Q: What does r²SCAN+rVV10 give for a single adatom of Mo on the Cu(111) substrate capped with one pseudomorphic Pd layer (remark: this method missed its lab check on metal adatoms; a lower site may have been missed; functionals disagree on its spin; the added element's arrangement is assumed; one such structure, met by chance)?
A: The adsorption energy from the free atom, once it has entered or rearranged the surface is -4.712 eV.